Computed values

1. isolated W adatom at the B-type step (triangular microfacet) on Cu(111): r2SCAN+rVV10 (remark: this method missed its lab check on metal adatoms; functionals disagree on its spin; one such structure, met by chance) free-atom-referenced adsorption energy once the atom has entered or restructured the surface -5.000 eV
2. isolated Ru adatom on the bare InP(110) surface: r2SCAN+rVV10 (remark: this method missed its lab check on metal adatoms; one such structure, met by chance) free-atom-referenced adsorption energy once the atom has entered or restructured the surface -4.896 eV